monoclinic Pt6PdCoGe4 in Pm
functional: DFT-PBEsol
average distance from the Co site to its 11 nearest neighbors: 2.775 Å